Calculations on an O atom (bonded to 2 In, 1 Ga and 1 Zn; 3.65 Å from the defect) at an O vacancy holding two H (charge +2; as one H on metal and a hydroxyl; the missing O was bonded to 1 In, 1 Ga and 2 Zn; nearest metals Ga at 1.8 Å, In at 2.1 Å, Zn at 2.4 Å, Zn at 2.5 Å and In at 3.5 Å) in amorphous phase of InGaZnO$_{4}$ (270 K/ps quench) with r2SCAN (remark: not checked against measurements; a learned potential made the glass; without the cell's charged background, about 0.2 eV higher per unit of positive charge; with the core hole its sign may differ) yield an initial-state O 1s core-level binding energy shift relative to the O average in the defect-free film of 0.93 eV and an initial-state O 1s core-level binding energy shift relative to the same atom in the defect-free structure of 0.43 eV.